Simulation summary

HISS run on interstitial O near the interface of SiO2 on Si(001) under 1.5% biaxial compression, 6.0 Å into the amorphous SiO2 from interface 1, bonded to 2 Si at charge 0, bonded to 2 Si at charge -2, Fermi level at the VBM of Si, against O2 molecules (remark: one site in one model; probably a metastable form; the defect moves or rebonds away from this site; not converged with the cell's size; its depth differs with its charge; not checked against measurements) finished: ΔEf, charge state -2 = 0.13 eV
RPBE//rev-vdW-DF2 run on Ni(CH2CHCH2)Cp adsorbed on Si-terminated NiSi2(111) precovered with 5.2 I per nm², 1.15 nm² cell (remark: the same calculation in rev-vdW-DF2 missed its lab check on clean surfaces) finished: formation energy (against Ni(CH2CHCH2)Cp(g)) = 0.40 eV
DD-PBE0 run on interstitial molecular O₂ in amorphous gallium zinc oxide (Ga:Zn = 2:1), at a site beside a void where it rests at charge 0 as a triplet O2 molecule, with O bonded to no metal, and O bonded to Zn at 2.49 Å, Fermi level at the conduction band minimum, against O2 gas (remark: a learned potential made the glass; not checked against measurements, and a related check on crystals missed; without dispersion; one site in one model) finished: ΔEf (charge 0) = 0.83 eV, ΔEf (charge -1) = -1.37 eV, ΔEf (charge -2) = -3.35 eV
optB88-vdW//rev-vdW-DF2 run on Al(EtCp)(CH3) adsorbed on Al/Ir-terminated IrAl(110) (remark: the same calculation in rev-vdW-DF2 missed its lab check) finished: formation energy, ΔE_form, using solid Al, CH₄ gas and H₂ gas as references = 4.41 eV
HISS run on interstitial O in amorphous InGaZnO4 of low density (5.53 g/cm³), at a site where it rests at charge 0 as a peroxide ion, with O bonded to In at 2.29 Å, In at 2.29 Å, and O bonded to In at 2.12 Å, In at 2.22 Å, In at 2.31 Å, Fermi level at the conduction band minimum, against ½O2 (remark: a learned potential made the glass; not checked against measurements, and a related check on crystals missed; one site in one model) finished: ΔEf (charge 0) = 1.24 eV, ΔEf (charge -2) = -2.12 eV
r2SCAN+rVV10//rev-vdW-DF2 run on SiH₃ on Mo(110) with 3.6 preadsorbed Br atoms per nm², 1.12 nm² cell (remark: the same calculation in rev-vdW-DF2 missed its lab check on clean surfaces; an adsorbed state may be short-lived) finished: energy of formation from SiH₄(g) and H₂(g) = -2.30 eV, adsorption energy difference from the bare surface (positive if weaker) = 0.06 eV
rev-vdW-DF2 run on atomic oxygen adsorbed on ruthenium (0001) with oxygen preadsorbed at 5.9 atoms/nm², 1.02 nm² cell (remark: this method missed its lab check on clean surfaces) finished: energy of formation from H₂O(g) and H₂(g) = 0.04 eV, adsorption energy difference from the bare surface (positive if weaker) = 0.67 eV
r2SCAN meta-GGA run on interstitial O₂ molecule in amorphous In-Ga-Zn oxide (In:Ga:Zn = 1:4:1), at a site beside a void where it rests at charge 0 as a triplet O2 molecule, with O bonded to Zn at 2.44 Å, and O bonded to no metal, Fermi level at the conduction band minimum, against O2 gas (remark: a learned potential made the glass; not checked against measurements, and a related check on crystals missed; without dispersion; one site in one model) finished: ΔEf (charge 0) = 1.08 eV, ΔEf (charge -1) = 0.59 eV, ΔEf (charge -2) = -0.34 eV